Crystal  Case  Functional  Remark  Si–Cl distance in the transition state, breaking bond [Å]  Magnitude of the imaginary frequency at the transition state in the rigid-slab approximation [cm^-1]  Total net Bader charge of the adsorbed species in the TS geometry [e]  ZPE correction to Ea,fwd [eV]
the reaction SiCl2N(CH3)2* → SiClN(CH3)2* + Cl* on Si/Ti-terminated Ti5Si3(0001)  -  rev-vdW-DF2  the program warned about an electronic state; the barrier may be too low, as DFT didn't follow the whole path  2.73  32  -0.97  -0.03
reaction SiH₂Cl₂* → SiH₂Cl* + Cl* on Ni-terminated δ-Ni₂Si(100) (axes b < a < c) precovered with 2.9 PF₃ per nm²  1.05 nm² cell  rev-vdW-DF2  the layer rearranges into a higher form than its reference, and a lower one may exist; the barrier may be too low, as DFT didn't follow the whole path  3.33  61  -0.17  -0.03
reaction SiHCl3* → SiHCl2* + Cl* on Si-terminated tetragonal MoSi2(112) precovered with 3.6 (Cp) per nm²  1.65 nm² cell  rev-vdW-DF2  the barrier may be too high, as the path starts above the reactants' lowest state; the layer rearranges into a higher form than its reference, and a lower one may exist; the search may have missed a lower arrangement of the layer; DFT didn't follow the whole path  2.11  125  -0.35  -0.01
the reaction SiCl4* → SiCl3* + Cl* on Co/Si-terminated CoSi(100) precovered with 3.2 Me-amd per nm²  1.56 nm² cell, Me-amd: N,N'-dimethylacetamidinate  rev-vdW-DF2  the layer has a lower arrangement that the search missed; the barrier may be too low, as DFT didn't follow the whole path; a lower path may have been missed  2.38  50  -0.71  -0.05
elementary step cyclo[CH(SiCl₃)CHCHCHCH]_ads → cyclo[CH(SiCl₂)CHCHCHCH]_ads + Cl_ads at the Si-terminated Mo₅Si₃(110) surface  -  rev-vdW-DF2  -  2.41  92  -1.38  -0.05
dissociation of adsorbed SiH₃Cl into adsorbed SiH₃ and adsorbed Cl on the Si-terminated (011) surface of IrSi (b < a < c setting) precovered with 5.1 F per nm²  1.57 nm² cell  rev-vdW-DF2  -  2.59  135  0.09  0.01